DFT results

Within r2SCAN, Co2P3 (Cmc21) (no spin) is found to have a formation energy of -0.41 eV per atom.
Within PBE, Ra3Rh4Pb4 (I4/mmm) is found to have a formation energy of -0.24 eV per atom.